Co2AgCu (space group R3m) | vdW-DF-cx | magnetic moment per atom 0.82 Bohr magnetons per atom
intermetallic Y2CoZn (space group P4/mmm), (110) surface plane, film thickness 9.6 Å | HSEsol | magnetic moment per atom 0.23 Bohr magnetons per atom